Calculated properties

| Formula | Space group | Case | Functional | Remark | Result |
|---|---|---|---|---|---|
| MoCuNi₂ | #25 | - | r²SCAN | - | N(E) within ~0.2 eV of EF 0.959 states/eV per atom; mean Fermi speed 2.862 10⁵ m/s; Drude ħω_p (rms average over x, y and z) 4.928 eV; direction-averaged resistivity scaling figure of merit (ρ0λ) 7.644 10⁻¹⁶ Ω m² |
| Sc₄NbV₃Si₄ | #121 | - | AM05 | - | calculated band-gap energy 0.0 eV |
| Sn2S3 | P-3m1 | - | LDA | without LO-TO splitting | maximum zone-center phonon frequency (no LO-TO splitting) 290 cm⁻¹ |
| Rb₃LaBr₆ | #12 | - | WC | - | calculated band-gap energy 4.1 eV |
| CaGa₂P₂O₇ | #155 | - | GGA-PBEsol | - | volume per atom 15 Å3/atom |
| LaGaSe₂ | #4 | P = 2 GPa | HSE06 | - | calculated band-gap energy 1.0 eV |
| SnVSe2Te2 | P3m1 | - | r2SCAN+rVV10 | without LO-TO splitting | maximum zone-center phonon frequency (no LO-TO splitting) 297 cm⁻¹ |
| BaCaIrAgN | #74 | biaxially strained by +1% in the (001) plane | HSE06 | - | calculated band-gap energy 0.0 eV |